{"formula": "orthorhombic Ca4CN4", "sg": "Pnma", "xc": "r2SCAN+rVV10", "G [GPa]": 31, "Young modulus [GPa]": 82}